Calculated properties

According to HSE, Ca$_{23}$Ge$_{4}$AsO$_{32}$ in P1 has a volume of 13.9 Å³ per atom.

According to the study of doping limits (r2SCAN+rVV10, against HSE06's band edges), Tl$_{2}$CN$_{2}$ in P$\bar{1}$ has a n-type doping limit below the conduction-band bottom of 0.40 eV and a p-type doping limit above the valence-band top of 0.34 eV.